Calculated properties

a film of ZnSiAs2(110) on CuInS2(110) was studied in r2SCAN+rVV10 with HSE06 band edges, where its VBO (film relative to the substrate) equals 0.515 eV and its CBO (film relative to the substrate) equals 1.02 eV.
Within r2SCAN+rVV10, a LiPd(0001)/Ti3Al(0001) junction is found to have a work of separation of 4.15 J/m^2, a minimum interfacial distance of 2.40 Å and a contact potential difference of 0.909 eV.
Within r2SCAN+rVV10 with HSE06 band edges, P213 CoSi(100) on Fm-3m KCl(100), fit 2 (remark: this method failed a lab check: a barrier's change between two metals on one substrate) is found to have an electron barrier height of 2.64 eV and a hole barrier height of 3.95 eV.
a CuAl(001)/AgGaS2(101) junction was studied in r2SCAN+rVV10 (remark: this method failed a lab check: work of separation), where its work of separation equals 1.53 J/m^2.